Calculated properties

formula; space group; method; result
Ba2C6N; P-3m1; r²SCAN, for the best-conducting or the mean polarisation; photon energy at which the interband ε2 reaches 1 for the best-conducting or the mean polarization 0.97 eV
LaSr2O3; I4/mmm; r²SCAN+rVV10, for the best-conducting or the mean polarisation; "photon energy at which the interband ε2 reaches 1 for the best-conducting or the mean polarization 2.52 eV; lowest plasmon energy for the electric field along the most conductive direction or averaged over directions 2.04 eV"
Cu4YCa3O8; I4/mmm; r²SCAN, for the best-conducting or the mean polarisation; "photon energy at which the interband ε2 reaches 1 for the best-conducting or the mean polarization 0.36 eV; lowest plasmon energy for the electric field along the most conductive direction or averaged over directions 2.16 eV"
NbLi4O4; I4/m; r²SCAN, for the best-conducting or the mean polarisation; "photon energy at which the interband ε2 reaches 1 for the best-conducting or the mean polarization 8.40 eV; lowest plasmon energy for the electric field along the most conductive direction or averaged over directions 3.40 eV"
Cu2Sm3O6; I4/mmm; r²SCAN, for the best-conducting or the mean polarisation; "photon energy at which the interband ε2 reaches 1 for the best-conducting or the mean polarization 2.37 eV; lowest plasmon energy for the electric field along the most conductive direction or averaged over directions 1.54 eV"
Hf2BaN3; P-3m1; r²SCAN, for the best-conducting or the mean polarisation; photon energy at which the interband ε2 reaches 1 for the best-conducting or the mean polarization 0.35 eV
ZnB4N4; P-3m1; r²SCAN, for the best-conducting or the mean polarisation; "photon energy at which the interband ε2 reaches 1 for the best-conducting or the mean polarization 0.38 eV; lowest plasmon energy for the electric field along the most conductive direction or averaged over directions 1.61 eV"
Li2Na4GeSbS2; Pm; r²SCAN, for the best-conducting or the mean polarisation; "photon energy at which the interband ε2 reaches 1 for the best-conducting or the mean polarization 1.22 eV; lowest plasmon energy for the electric field along the most conductive direction or averaged over directions 0.68 eV"
YCa2S3; P-3m1; r²SCAN, for the best-conducting or the mean polarisation; "photon energy at which the interband ε2 reaches 1 for the best-conducting or the mean polarization 0.96 eV; lowest plasmon energy for the electric field along the most conductive direction or averaged over directions 1.91 eV"
NbWO2Cl4; Cm; r²SCAN, for the best-conducting or the mean polarisation; "photon energy at which the interband ε2 reaches 1 for the best-conducting or the mean polarization 3.32 eV; lowest plasmon energy for the electric field along the most conductive direction or averaged over directions 1.97 eV"
Hf2ONCl2; R3m; r²SCAN, for the best-conducting or the mean polarisation; "photon energy at which the interband ε2 reaches 1 for the best-conducting or the mean polarization 0.83 eV; lowest plasmon energy for the electric field along the most conductive direction or averaged over directions 0.80 eV"